The vacancy-boron pair (V_N–B_Al) in w-AlN (charge +1, Cs symmetry, atom: the defect's B, with 3 N as neighbours) was studied in r²SCAN, where its single-atom (Einstein) wavenumber (stiffest axis, with all other atoms held) equals 808 cm-1, its single-atom (Einstein) wavenumber (middle axis, with all other atoms held) equals 805 cm-1 and its single-atom (Einstein) wavenumber (softest axis, with all other atoms held) equals 632 cm-1. Within r²SCAN, the hydrogen-nitrogen pair (H_i–N_P) in zinc-blende GaP [No. 216] (charge 0, C3v symmetry, atom: the defect's N, with 1 H and 3 Ga as neighbours) is found to have a single-atom (Einstein) wavenumber (stiffest axis, with all other atoms held) of 829 cm-1, a single-atom (Einstein) wavenumber (middle axis, with all other atoms held) of 499 cm-1 and a single-atom (Einstein) wavenumber (softest axis, with all other atoms held) of 498 cm-1. Si on Al's site in theta-Al2O3 [C2/m] (charge +1, Cs symmetry, atom: the defect's Si, with 4 O as neighbours) was studied in HSE06 at r2SCAN's lattice, where its single-atom (Einstein) wavenumber (stiffest axis, with all other atoms held) equals 688 cm-1. Zr on In's site next to interstitial O in bixbyite In2O3 [Ia-3] (charge -1, C1 symmetry, atom: the defect's O, with 1 Zr, 3 In and 6 O as neighbours) was studied in r²SCAN, where its single-atom (Einstein) wavenumber (stiffest axis, with all other atoms held) equals 608 cm-1, its single-atom (Einstein) wavenumber (middle axis, with all other atoms held) equals 510 cm-1 and its single-atom (Einstein) wavenumber (softest axis, with all other atoms held) equals 324 cm-1.